First-principles data

formula & symmetry & theory & result \\
\hline
Rb$_{3}$ZnNi$_{2}$F$_{9}$ & P$\bar{3}$m1 & r2SCAN+U & gap slope with pressure 11.0 meV/GPa; calculated gap slope with log volume -0.93 eV; calculated least direct gap slope with log volume -0.88 eV; log moment slope with log volume 0.02; hydrostatic bulk modulus 84.9 GPa \\
FePd$_{2}$ & Immm & r2SCAN meta-GGA & field gradient Vzz (Fe) -1.14 ×10²¹ V/m²; field gradient's asymmetry (Fe) 0.17; field gradient Vzz (Pd) 3.81 ×10²¹ V/m²; field gradient's asymmetry (Pd) 0.57; quadrupole coupling size (Pd) 60.8 MHz; highest NQR line (Pd) 17.3 MHz \\
TiNb2Si6 & C222 & r2SCAN meta-GGA & states at the Fermi level per eV per atom of its element (Ti 3d) 0.51; states at the Fermi level per eV per atom of its element (Nb 4d) 0.49; states at the Fermi level per eV per atom of its element (Si 3p) 0.077 \\
PbSb2O6-type CaSb$_{2}$O$_{6}$ & P$\bar{3}$1m & r2SCAN meta-GGA & distance to the next valence band 0.13 eV \\
LaMgInTe$_{3}$ & Cmcm & r2SCAN+rVV10 shifted to the HSE06 gap & refractive index at 589 nm (along a) 3.60; refractive index at 589 nm (along b) 3.47; refractive index at 589 nm (along c) 3.34 \\
C$_{8}$H$_{9}$NO$_{5}$S & P$\bar{1}$ & HSE06 hybrid DFT & calculated band gap 3.59 eV \\
Ba$_{2}$PtAuIn$_{4}$ & Amm2 & r2SCAN meta-GGA & interband ε2 (3 eV) 12; interband ε2 (5 eV) 4.8 \\
SrInBi & Pnma & HSE06 hybrid DFT & calculated band gap 0.00 eV \\
K$_{3}$SnTe$_{3}$ & P2$_{1}$/c & r2SCAN+rVV10 & elastic constant (C46) 1.3 GPa \\
Ca4Ag2Au & R-3m & r2SCAN meta-GGA & field gradient Vzz (Ag) -1.34 ×10²¹ V/m²; field gradient's asymmetry (Ag) 0.00 \\
PrH$_{2}$I & R$\bar{3}$m & r2SCAN+rVV10 & hole mass (in the ab plane) 0.28 m_e; hole mass (along c) 10 m_e \\
Tl$_{4}$RhSbCl$_{12}$ & P4/mmm & r2SCAN with spin–orbit coupling & valence split off energy 0.18 eV; valence spin splitting 0.00 meV; valence spin splitting coefficient α 0.00 eV Å; conduction spin splitting 0.00 meV; conduction spin splitting coefficient α 0.00 eV Å \\